Simulation summary

RPBE predicts that the Σ97 (940)[001] symmetric tilt grain boundary in fcc Al (remark: not checked against measurements) has a work of separation into two free surfaces of 1.36 J/m². DFT-PBEsol gives (10-12)[1-210] STGB in hcp Os (remark: not checked against measurements) a work of separation into two free surfaces of 6.87 J/m². DFT-r2SCAN predicts that the (32-51) twin boundary in A3 Ru (remark: not checked against measurements) has a work of separation into two free surfaces of 5.12 J/m². DFT-r2SCAN predicts that the bcc Mo(110)/Mo(110) interface with 3.6 × 10¹⁴ O atoms/cm² between the two sides (stack given from the bottom upwards, close-packed rows aligned) (remark: this method missed its lab check; an idealized interface) has a work of separation along the weakest cleavage plane of 4.58 J/m². DFT-PBEsol predicts that the Σ19 (532)[-111] symmetric tilt grain boundary in diamond-cubic Ge (remark: not checked against measurements; a lower structure may exist; the cut leaves faces that lie above the crystal's plain ones; may depend on the cell's size) has a work of separation into two free surfaces of 1.63 J/m². DFT-PBEsol gives the (31-43) twin boundary in A3 Zr (remark: not checked against measurements; the work of separation may be too high; may not be converged; may depend on the cell's size; the boundary is a wide layer) a work of separation into two free surfaces of 3.18 J/m². DFT-r2SCAN predicts that the Σ51 (117)[1-10] symmetric tilt grain boundary in CsCl-type RuAl (remark: not checked against measurements) has a work of separation into two free surfaces of 3.79 J/m². DFT-PBEsol gives the fcc Cu(111)/Cu(111) interface with 3 × 10¹⁴ C atoms/cm² between the two sides (bottom layer named first, in-plane close-packed rows parallel, upper lead aligned with lower lead) (remark: the same calculation in r2SCAN missed its lab check; an idealized interface) a work of separation along the weakest cleavage plane of 2.99 J/m². DFT-PBEsol predicts that the (21-34) twin boundary in WC-type WC (remark: not checked against measurements; may not be converged) has a work of separation into two free surfaces of 5.20 J/m². DFT-r2SCAN predicts that the Σ19(116) STGB with a [1-10] tilt axis in bcc-Ta (remark: not checked against measurements) has a work of separation into two free surfaces of 4.33 J/m². DFT-r2SCAN predicts that the Σ11 (113)[1-10] symmetric tilt grain boundary in rock-salt TiC (remark: not checked against measurements) has a work of separation into two free surfaces of 4.84 J/m². RPBE gives the bcc W(110) / 3.5 Cl atoms per nm² / bcc W(110) junction (listed from the bottom up, close-packed rows parallel) (remark: the same calculation in r2SCAN missed its lab check; an idealized interface; a lower structure may exist) a work of separation along the weakest cleavage plane of 3.07 J/m². RPBE gives the Σ9 (114)[1-10] symmetric tilt grain boundary in fluorite NiSi2 (remark: not checked against measurements; a lower structure may exist; may depend on the cell's size) a work of separation into two free surfaces of 1.82 J/m². RPBE gives the C54 TiSi₂(001)/TiSi₂(001) interface with 3.4 F atoms/nm² (stack reads bottom to top, no relative rotation of close-packed rows, lattice constants a < b < c) (remark: the same calculation in r2SCAN missed its lab check; an idealized interface; the parted faces rebuild) a work of separation along the weakest cleavage plane of 1.51 J/m². RPBE predicts that the (22-41) twin boundary in WC-type TaN (remark: not checked against measurements) has a work of separation into two free surfaces of 3.01 J/m². DFT-r2SCAN gives the Σ13 (320)[001] symmetric tilt grain boundary in diamond-cubic Si (remark: not checked against measurements) a work of separation into two free surfaces of 2.67 J/m². DFT-r2SCAN gives the Σ15 (5-12)[11-2] symmetric tilt grain boundary in fcc Au (remark: not checked against measurements) a work of separation into two free surfaces of 1.74 J/m². DFT-r2SCAN predicts that the [010](503) symmetrical tilt boundary in β-tin (remark: not checked against measurements; r2SCAN puts another bulk phase lower; the work of separation may be too high; the cut leaves faces that lie above the crystal's plain ones; may depend on the cell's size; the boundary is a wide layer) has a work of separation into two free surfaces of 0.74 J/m². DFT-r2SCAN gives the (331)[1-10] symmetric tilt grain boundary in rutile SnO2 (remark: not checked against measurements; a lower structure may exist) a work of separation into two free surfaces of 1.77 J/m². DFT-r2SCAN predicts that the Σ11 (441)/(-2-25)[1-10] asymmetric tilt grain boundary in CsCl-type NiAl (remark: not checked against measurements) has a work of separation into two free surfaces of 3.16 J/m². DFT-PBEsol predicts that (11-24)[1-100] STGB in hcp Re (remark: not checked against measurements) has a work of separation into two free surfaces of 5.91 J/m². DFT-PBEsol predicts that the (114)[1-10] symmetrical tilt grain boundary in C11b WSi₂ (remark: not checked against measurements) has a work of separation into two free surfaces of 3.98 J/m². RPBE predicts that the Σ15 (5-12)[11-2] symmetric tilt grain boundary in rock-salt TiN (remark: not checked against measurements) has a work of separation into two free surfaces of 1.65 J/m². RPBE gives the (31-42) twin boundary in WC-type MoP (remark: not checked against measurements) a work of separation into two free surfaces of 2.28 J/m². DFT-PBEsol predicts that the Σ27 (115)[1-10] symmetric tilt grain boundary in fcc Ir (remark: not checked against measurements) has a work of separation into two free surfaces of 4.94 J/m². DFT-PBEsol predicts that the Σ19 (331)[1-10] symmetric tilt grain boundary in rock-salt MgO (remark: not checked against measurements) has a work of separation into two free surfaces of 2.15 J/m². RPBE predicts that the Σ9 (552)/(-1-12)[1-10] asymmetric tilt grain boundary in bcc Fe (remark: not checked against measurements) has a work of separation into two free surfaces of 3.19 J/m². DFT-PBEsol gives the Σ9 (114)[1-10] symmetric tilt grain boundary in CsCl-type IrAl (remark: not checked against measurements) a work of separation into two free surfaces of 4.24 J/m². DFT-r2SCAN gives the Σ29 (520)[001] symmetric tilt grain boundary in CsCl-type RhAl (remark: not checked against measurements) a work of separation into two free surfaces of 3.25 J/m². DFT-r2SCAN gives the C11b MoSi₂ (212) twin boundary (remark: not checked against measurements) a work of separation into two free surfaces of 3.01 J/m². RPBE gives the Σ41 (540)[001] symmetric tilt grain boundary in fcc Ag (remark: not checked against measurements; a lower structure may exist; may depend on the cell's size) a work of separation into two free surfaces of 1.12 J/m². DFT-PBEsol predicts that 15.8 O atoms per nm² between two MnP-type NiSi(010) crystals (stack given from the bottom upwards, close-packed rows aligned) (remark: the same calculation in r2SCAN missed its lab check; an idealized interface; the parted faces rebuild; a lower structure may exist) has a work of separation along the weakest cleavage plane of 0.87 J/m².